{"compound": "BaYCuSe3", "space_group": "Cmcm", "method": "HSE06", "calculated direct gap Eg^dir [eV]": 2.08, "calculated Eg (with SOC) [eV]": 1.72}